When the (0001) surface of Y3Ga4Se (R-3m) is calculated with DFT (r2SCAN), the workfunction is 4.33 eV.

When the (11-2) facet of BeNi4Si (C2/m, No. 12) (no spin) is calculated with DFT (r2SCAN), the workfunction is 5.06 eV.

We ran DFT (r2SCAN) on the (10-10) facet of SbSn2Te3 (P-3m1, No. 164) and found that its workfunction is 4.44 eV.

When the (103) facet of Mo2Si6Ta (I4/mmm, No. 139) is calculated with DFT (r2SCAN), the workfunction is 5.02 eV.

We ran DFT (r2SCAN) on the (20-21) facet of NiAs-type BiPt and found that its workfunction is 4.43 eV.

We ran r²SCAN+rVV10 on the (310) facet of AgZr3 (Pm-3m, No. 221) and found that its workfunction is 3.64 eV.

We ran DFT (r2SCAN) on the (110) facet of Cu3P6Si3Sn2 (I-43m, No. 217) and found that its workfunction is 4.78 eV.

We ran DFT (r2SCAN) on the (101) surface of CaBe2Ge2 (P4/nmm) and found that its workfunction is 3.08 eV.

We ran DFT-PBEsol on the (114) facet of Be4Fe5OsSi6 (P4/mmm, No. 123) (no spin) and found that its workfunction is 4.90 eV.

We ran DFT (r2SCAN) on the (110) facet of C3N2NbTi4 (I4/mmm, No. 139) and found that its workfunction is 3.37 eV.

When the (102) surface of BiReO4 (Cmcm) is calculated with DFT (r2SCAN), the workfunction is 4.71 eV.

When the (11-20) facet of Fe6Ge4Tb (R-3m, No. 166) is calculated with DFT (r2SCAN), the workfunction is 3.93 eV.

Experiment gives BCr (Cmcm) a work function of 3.03 eV (298 K). We ran DFT-PBEsol on the (110) facet of tetragonal BCr (I41/amd, No. 141) (no spin) and found that its workfunction is 5.12 eV.

We ran DFT-PBEsol on the (10-10) facet of BaHg5 (P6/mmm, No. 191) and found that its workfunction is 3.95 eV.

When the (301) facet of NZr2 (P42/mnm, No. 136) is calculated with DFT (r2SCAN), the workfunction is 3.09 eV.

When the (0001) surface of Hf5Si3B (P63/mcm) is calculated with DFT (r2SCAN), the workfunction is 3.44 eV.